Calculated properties

With r2SCAN, we obtain for P-doped Cu Σ5 (210)[001] symmetric tilt grain boundary (fcc) (A = 0.86 nm² per solute) (remark: this method missed its lab check) an E_seg at the most favorable segregation site, relative to a substitutional site in bulk Cu (negative if bound) of -0.90 eV.

Calculations on the gas-phase ion-pair formation e⁻ + ZnF2 → ZnF⁺ + F⁻ + e⁻ with PBE0-D3(BJ)//ωB97X-D3(BJ) (remark: not checked against measurements) yield a thermochemical threshold at 0 K of 11.24 eV.